| Crystal | Space group | Method | Result |
|---|---|---|---|
| InMnTlF6 | P-31c, trigonal | r²SCAN+U shifted to the HSE06 gap | onset of direct absorption at 1 per μm 5.09 eV; calculated onset above band gap 0.81 eV; onset of direct absorption at 10 per μm 6.20 eV; direct absorption at 589 nm 0.00 per μm; efficiency of an ideal solar cell 0.5 μm thick by direct absorption 0.0 % |
| Zn12Lu | I4/mmm, tetragonal | r2SCAN meta-GGA | mean Bader basin volume (Lu) 15.8 Å³; mean Bader basin volume (Zn) 14.8 Å³ |
| Pt2ScLa | Amm2, orthorhombic | r2SCAN meta-GGA | interband ε2 (0.5 eV) 69; interband ε2 (0.75 eV) 39; interband ε2 (1 eV) 24; interband ε2 (1.25 eV) 13; interband ε2 (1.5 eV) 11; interband ε2 (2 eV) 15 |
| PtNi3Mo | P-1, triclinic | r2SCAN meta-GGA | states at the Fermi level 1.08 per eV per atom |
| Y2TeSe | P63/mmc | r²SCAN+rVV10 | volume 26.1 Å³/atom |
| C2H4LiN5O6 | C2/c, monoclinic | r²SCAN + SOC | valence spin splitting 0.00 meV; valence spin splitting coefficient α 0.00 eV Å; conduction spin splitting 0.00 meV; conduction spin splitting coefficient α 0.00 eV Å |
| NaK2Rb3Br6 | C2/m, monoclinic | r²SCAN+rVV10 | quadrupole coupling size (Na) 0.154 MHz; highest NQR line (Na) 0.081 MHz |
| AlVSc | Imma, orthorhombic | r2SCAN meta-GGA | nearest neighbours (V–V) 2.60 Å; nearest neighbours (V–Al) 2.69 Å; nearest neighbours (Sc–Al) 3.07 Å |
| Nb2Mn2Zn2O9 | P-3c1, trigonal | r²SCAN+U | electron density of states mass 0.68 m_e; effective density of conduction states at 300 K 1.4e+19 per cm³; distance to the next conduction band of its spin 0.15 eV; hole mass 3.9 m_e; hole density of states mass 5.0 m_e; effective density of valence states at 300 K 2.8e+20 per cm³ |
| full-Heusler GaCo2Sc | - | r2SCAN meta-GGA | unscreened plasma energy of free electrons 3.53 eV; lowest plasmon 15.57 eV; sunlight absorbed by an opaque piece 47 %; daylight through a 10 nm film 22 %; mean interband ε2 from 800 to 2500 nm 24 |
| V3ScB8 | P6/mmm, hexagonal | r2SCAN meta-GGA | interband ε2 (0.5 eV) 54; interband ε2 (0.75 eV) 55; interband ε2 (1 eV) 37; interband ε2 (1.25 eV) 35; interband ε2 (1.5 eV) 26; interband ε2 (2 eV) 20 |
| Zn23Y6 | Fm-3m, cubic | r2SCAN meta-GGA | reflectance (450 nm) 57 %; reflectance (550 nm) 60 %; reflectance (633 nm) 59 %; reflectance (650 nm) 60 % |